{"compound": "BaSi2(11-20) surface", "space_group": "P6/mmm, hexagonal", "system": "10.3 Å thick layer", "method": "PW91", "vacuum work function [eV]": 3.1}
{"compound": "CNV2(110) surface", "space_group": "P4/mmm, tetragonal", "system": "4.1 Å thick layer", "method": "GGA-PBE", "vacuum work function [eV]": 3.7}
{"compound": "CaMn2Pb2(100) surface", "space_group": "I4/mmm, tetragonal", "system": "4.5 Å thick layer", "method": "GGA-PBE", "remark": "not the ground state", "vacuum work function [eV]": 3.9}
{"compound": "MgAgAs-type GePtTi(110) surface", "system": "6.2 Å thick layer", "method": "GGA-PBE", "vacuum work function [eV]": 4.1}
{"compound": "AsIn3P2(110) surface", "space_group": "P4mm, tetragonal", "system": "5.6 Å thick layer", "method": "GGA-PBEsol", "vacuum work function [eV]": 4.8}
{"compound": "Al3Cu2(0001) surface", "space_group": "P-3m1, trigonal", "system": "20.2 Å thick layer", "method": "GGA-PBE", "vacuum work function [eV]": 4.3}
{"compound": "C54 Ge2Ti(001) surface", "system": "6.6 Å thick layer", "method": "r²SCAN", "vacuum work function [eV]": 4.0}
{"compound": "YMnAl", "space_group": "P4/nmm", "system": "(100) surface, 8.4 Å film", "method": "GGA-PBEsol", "vacuum work function [eV]": 3.7}